Calculated properties

[r2SCAN+rVV10] CsTl2VSe4 (space group I-42m): m_e* in the ab plane = 1.6 m₀, effective mass of electrons along the crystallographic c axis = 9.4 m₀
[r2SCAN+rVV10] C14H15Cl2NS (space group P-1): electron eff. mass (17° off the (100) normal) = 3.9 m₀, electron mass 10° off the [11−1] direction = 4.5 m₀, electron mass 7° off the [011] direction = 10 m₀
[r2SCAN+rVV10] C5H2F4N2 (space group P21/c): b-axis electron effective mass = 3.0 m₀, effective mass of electrons along the crystallographic c axis = 4.5 m₀, m_e* (⊥ bc) = 21 m₀
[r2SCAN] BaSi7N10 (space group Pc): b-axis electron effective mass = 0.54 m₀, electron effective mass at 8° from the a axis = 0.66 m₀, effective electron mass at 8° to the ab-plane normal = 1.9 m₀
[r2SCAN] Cs3Er(PO4)2 (space group P-3m1): m_e* in the ab plane = 0.52 m₀, effective mass of electrons along the crystallographic c axis = 0.56 m₀
[r2SCAN+rVV10] Cd(N2H5)2(SO4)2 (space group P-1): electron mass 20° off the [110] direction = 0.60 m₀, electron effective mass at 7° from the c axis = 0.70 m₀, electron mass 16° off the [1−10] direction = 1.6 m₀
[r2SCAN+rVV10] CaIrCl6 (space group C2/m): electron effective mass at 5° from the a axis = 9.8 m₀, effective electron mass at 5° to the ab-plane normal = 43 m₀, b-axis electron effective mass = 47 m₀
[r2SCAN+U] MnVSb2O8 (space group Cmmm): effective mass of electrons along the crystallographic c axis = 2.3 m₀, b-axis electron effective mass = 10 m₀, effective electron mass in the a direction = 11 m₀
[r2SCAN] CaMg2WN4 (space group Pmn21): effective electron mass in the a direction = 1.0 m₀, effective mass of electrons along the crystallographic c axis = 1.1 m₀, b-axis electron effective mass = 2.0 m₀
[r2SCAN+rVV10] RbTl2UBr8 (space group P2/m): effective electron mass in the a direction = 46 m₀
[r2SCAN+U+rVV10] V3SBr4Cl3 (space group Cm): effective mass of electrons along the crystallographic c axis = 6.0 m₀, b-axis electron effective mass = 24 m₀
[r2SCAN] Li3Ru2O6 (space group C2/m): electron effective mass at 2° from the a axis = 1.6 m₀, b-axis electron effective mass = 4.9 m₀, effective electron mass at 2° to the ab-plane normal = 44 m₀
[r2SCAN+rVV10] C6H6N4O (space group P21/c): electron eff. mass (25° off the (100) normal) = 3.5 m₀, b-axis electron effective mass = 14 m₀, electron mass 3° off the [10−1] direction = 18 m₀
[r2SCAN] Rb3EuSi2O7 (space group P63/mmc): m_e* in the ab plane = 8.2 m₀, effective mass of electrons along the crystallographic c axis = 14 m₀
[r2SCAN] RbAuH3 (space group I4/mmm): m_e* in the ab plane = 0.34 m₀, effective mass of electrons along the crystallographic c axis = 9.8 m₀
[r2SCAN] RaPdO2 (space group Cmcm): effective mass of electrons along the crystallographic c axis = 0.62 m₀, effective electron mass in the a direction = 1.1 m₀, b-axis electron effective mass = 29 m₀